Calculated properties

According to PBEsol+DMFT, Ir2Co(1 0 0) surface [C2/m] (9.3 Å film) has a calculated bandgap of 0.00 eV.
According to r2SCAN, CoPSe [Pbca] has a bulk elastic modulus of 138 GPa.